Computed values

[r²SCAN] Zn2Ru2CaB (P4/mmm): ρλ product along [001] = 14.80 10⁻¹⁶ Ω m²
[HSE] SnAgNi2 (P63/mmc): enthalpy of formation = 0.02 eV/atom
[GGA-PBEsol] CoLu6O12 (R-3): B0 = 168 GPa
[r²SCAN] NiBaPF (P4/nmm), +1.6% (001) biaxial strain, out-of-plane dimension fixed: N(E) within ~0.2 eV of EF = 0.373 states/eV per atom, strain energy = 4.104 meV per atom, average of the two in-plane principal stresses (tension taken as positive) = 2.288 GPa
[DD-RSH-CAM] Ba2Ag5BiSe6 (C2/m): calculated energy band gap = 1.88 eV
[r²SCAN] NiMnTaTi (F-43m), lattice parameters set to TiTaMnIr values: frequency of the lowest Γ-point optical mode (negative values denote imaginary frequencies) = 170.8 cm-1
[r2SCAN+D3(BJ)] BTeF (P3m1): enthalpy of formation = -1.10 eV/atom
[r2SCAN+D3(BJ)-ATM] In4AuCuSc6 (I4/mmm), -3% (001) biaxial strain: N(E) within ~0.4 eV of EF = 0.793 states/eV per atom, average of the two in-plane principal stresses (tension taken as positive) = -2.073 GPa
[mBEEF] NiCo3Ta2 (R-3m): N(E) within ~0.4 eV of EF = 1.133 states/eV per atom
[r2SCAN+rVV10] PbBr3 (C2/m), +3.38% shear deformation between [100] and [010]: frequency of the lowest Γ-point optical mode (negative values denote imaginary frequencies) = 27.61 cm-1
[r²SCAN] MgSrNH (R3m): CBM effective mass = 0.52 mₑ
[rev-vdW-DF2] AlHg2CuS4 (I-4) (remark: doubtful: the result may have an error that comes from the set-up or the analysis): frequency of the lowest Γ-point optical mode (negative values denote imaginary frequencies) = 17.30 cm-1